Simulation summary

Calculations on a single N adatom on Mo(100) with r2SCAN+rVV10 (remark: this method missed its lab check on barriers; probably depends on the cell's size; the slab's magnetism may be an artefact) yield an Ed (hopping, easiest direction) of 1.129 eV.
With rev-vdW-DF2, we obtain for a single Ta adatom on monolayer h-BN under 3% of biaxial tension (remark: the same calculation in r2SCAN+rVV10 missed its lab check on barriers) an Ed (hopping, easiest direction) of 0.182 eV.
With PBEsol, we obtain for a V adatom on Pt(111) (remark: the same calculation in r2SCAN+rVV10 missed its lab check on barriers; functionals disagree on its spin) an Ed (hopping, easiest direction) of 0.401 eV.
With RPBE, we obtain for a lone W adatom on an Cr-doped W(110) surface (1/4 of top-layer sites substituted) (remark: not checked against measurements; the slab's magnetism may be an artefact; the added element's arrangement is assumed) an Ed (hopping, easiest direction) of 1.386 eV.
Calculations on an isolated Al adatom on Ir(111) under 1.5% biaxial tensile strain with r2SCAN+rVV10 (remark: not checked against measurements; the program warned about an electronic state) yield an Ed (hopping, easiest direction) of 0.313 eV.
With r2SCAN+rVV10, we obtain for a single Ag_ad on Si(111) with all top-layer Si atoms singly F-terminated (remark: this method missed its lab check on barriers; may depend on the cell and k-mesh; an idealized termination) an Ed (hopping, easiest direction) of 0.159 eV.
With PBEsol, we obtain for an In adatom on Al(111) (remark: the same calculation in r2SCAN+rVV10 missed its lab check on barriers) an Ed (hopping, easiest direction) of 0.031 eV.
Calculations on a single Mg adatom on Nb(110) with r2SCAN+rVV10 (remark: this method missed its lab check on barriers) yield an Ed (hopping, easiest direction) of 0.070 eV.
With PBEsol, we obtain for a single Co adatom on two layers of pseudomorphic Ru on Rh(111) (remark: not checked against measurements; the added element's arrangement is assumed) an Ed (hopping, easiest direction) of 0.324 eV.
Calculations on a S adatom on Ta(100) with r2SCAN+rVV10 (remark: this method missed its lab check on barriers) yield an Ed (hopping, easiest direction) of 1.472 eV.
Calculations on a Mg adatom on Pd(100) with RPBE (remark: the same calculation in r2SCAN+rVV10 missed its lab check on barriers; the slab's magnetism may be an artefact) yield an Ed (hopping, easiest direction) of 0.614 eV and an exchange diffusion barrier with a surface atom of 0.813 eV.
Calculations on a single Ta adatom on Cu(111) under 3% of biaxial tension with r2SCAN+rVV10 (remark: not checked against measurements) yield an Ed (hopping, easiest direction) of 0.051 eV.